{"compound": "Cu₅O₄F", "space_group": "P2₁/m", "method": "r2SCAN", "ΔHf [eV/atom]": -0.86}